Simulation summary

Ta2Be (I4/mcm) by r2SCAN → elastic stiffness C11 329 GPa, elastic stiffness C12 128 GPa, elastic stiffness C13 127 GPa, elastic stiffness C33 352 GPa, elastic stiffness C44 152 GPa, elastic stiffness C66 141 GPa
Ca₂Rh₂Ga₃ (C2/m) by r2SCAN → elastic stiffness C11 93.3 GPa, elastic stiffness C12 50.7 GPa, elastic stiffness C13 46.6 GPa, elastic stiffness C22 149 GPa, elastic stiffness C23 90.3 GPa, elastic stiffness C33 134 GPa